DFT results

monoclinic Al2GeO9Ti2 in C2/m, #12, S_O center (site 3 of 7), substituted fraction x = 1/18 | DFT (LDA) (remark: doubtful: it includes the strain energy of another functional's geometry) | substitution energy: 3.49 eV
trigonal HfPtS4 in P-3m1, #164, neutral V_S center (next to 3 Hf), 24-atom supercell | rev-vdW-DF2 (remark: doubtful: the moment doesn't fit the electron count, so bands are partly filled on this k-mesh) | net spin moment of the cell: 1.778 μB | largest spin moment on one atom: 0.247 μB
tetragonal BeGeLiNaSe4 in I-4, #82 | AM05 | hole mass (harmonic mean over directions): 0.641 m_e
AlIr4, (100)-cut slab, thickness ≈ 9 Å, indexed as {310} in the underlying cubic cell, Pt substituted for the outermost Ir | DFT-HSE06 | work function: 5.02 eV